Simulation summary

AgAsO₄Pb (space group P1̄, triclinic) | r2SCAN | average volume per atom: 15.4 Å3/atom